Simulation summary

Compound & Case & Functional & Remark & Result \\
\hline
elementary step cyclo[CH$_{2}$CH$_{2}$CH$_{2}$CH$_{2}$CH$_{2}$]* → cyclo[CH$_{2}$CH$_{2}$CH$_{2}$CH$_{2}$CH]* + H* on the Ir(100) surface & - & optB88-vdW//rev-vdW-DF2 & the same calculation in rev-vdW-DF2 missed its lab check & reaction barrier measured from the adsorbed reactant 0.47 eV; transition-state energy relative to the gas-phase reactant -0.28 eV \\
the reaction Si2H6* → 2 SiH3* on Mo(321) precovered with 3.6 N(CH3)2 per nm² & 1.11 nm² cell & RPBE//rev-vdW-DF2 & an adsorbed state may be short-lived; only a state on top of the layer, and a chemisorbed one may have been missed; it may split as it lands; the layer rearranges into a higher form than its reference, and a lower one may exist; getting through the layer probably has a higher barrier; only an estimate, as no saddle converged; the reactant is unbound in this method, so this means little & reaction barrier measured from the adsorbed reactant 1.72 eV \\
reaction Rh(cod)(Cp)* → Rh(cyclo[CH2CH2CHCHCH2CHCHCH])(Cp)* + H* on Rh(211) precovered with 11.2 H per nm² & 1.78 nm² cell, cod: 1,5-cyclooctadiene & r2SCAN+rVV10//rev-vdW-DF2 & the same calculation in rev-vdW-DF2 missed its lab check on clean surfaces' barriers; an adsorbate's ring lies on the surface, and has nearly left its metal; the barrier may be too high, as the path starts above the reactants' lowest state; the slab's lower magnetic state isn't used & reaction barrier measured from the adsorbed reactant 0.52 eV \\